Computed values

formula & symmetry & method & remark & result \\
\hline
ordered ZnS0.5Se0.25Te0.25 & I-42m & DFT-r2SCAN & - & directionally averaged hole effective mass (harmonic mean) 0.320 m0 \\
GaAl4N5 & Immm & SCAN+rVV10 & - & directionally averaged hole effective mass (harmonic mean) 0.665 m0 \\
Na2HOCl & P21/m & r²SCAN+D3(BJ) & doubtful & directionally averaged hole effective mass (harmonic mean) 2.242 m0 \\
MgSiPAs & I212121 & r²SCAN+D4+SOC & - & directionally averaged hole effective mass (harmonic mean) 0.316 m0 \\
MgLa2HfO6 & R-3 & mBJ & - & directionally averaged hole effective mass (harmonic mean) 1.299 m0 \\
Ag2ZnSnS4 & Pc & DFT-r2SCAN & - & directionally averaged hole effective mass (harmonic mean) 0.422 m0 \\
LuSc3O6 & R-3 & DFT-PBEsol & doubtful & directionally averaged hole effective mass (harmonic mean) 1.220 m0 \\
Li2PbGeSe4 & I-42m & DFT-PBEsol & - & directionally averaged hole effective mass (harmonic mean) 0.495 m0; Hill-averaged shear modulus GH 17.51 GPa; Hill-averaged Young's modulus 45.81 GPa; elastic stiffness c11 71.11 GPa; elastic stiffness c12 27.87 GPa; elastic stiffness c13 30.06 GPa \\
ordered Ge0.5Si2Sn0.5C2 & I-4 & DFT-PBEsol & doubtful & directionally averaged hole effective mass (harmonic mean) 0.678 m0 \\
AgInSTe & Cc & r²SCAN+SOC & - & directionally averaged hole effective mass (harmonic mean) 0.210 m0 \\
ordered Ga0.25Al0.75P0.75Sb0.25 & P3m1 & TASK & - & directionally averaged hole effective mass (harmonic mean) 0.293 m0 \\
Li2SrSe2 & P-3m1 & WC & - & directionally averaged hole effective mass (harmonic mean) 0.501 m0 \\
Pb2CdSnSe4 & R3m & BLYP & - & directionally averaged hole effective mass (harmonic mean) 0.567 m0 \\
ScZn3AlO6 & R3m & DFT-PBEsol & - & directionally averaged hole effective mass (harmonic mean) 1.080 m0; Hill-averaged shear modulus GH 57.23 GPa; Hill-averaged Young's modulus 154.3 GPa; elastic stiffness c11 251.5 GPa; elastic stiffness c12 132.2 GPa \\
AlPbO3 & P-31m & DFT-r2SCAN & - & directionally averaged hole effective mass (harmonic mean) 0.183 m0 \\
MgZrIrAl & F-43m & DFT-PBEsol & - & directionally averaged hole effective mass (harmonic mean) 0.620 m0; Hill-averaged shear modulus GH 64.48 GPa; Hill-averaged Young's modulus 169.2 GPa; elastic stiffness c11 193.2 GPa; elastic stiffness c12 128.3 GPa \\